* Pd12FeSc3 [#123]: r2SCAN N_3d(EF) of Sc in states/(eV·Sc atom) 0.35, N_3d(EF) of Fe in states/(eV·Fe atom) 0.41, N_4d(EF) of Pd in states/(eV·Pd atom) 0.45
* Sr2Mg2Al15 [R-3m]: r2SCAN N_4d(EF) of Sr in states/(eV·Sr atom) 0.30, N_3p(EF) of Al in states/(eV·Al atom) 0.25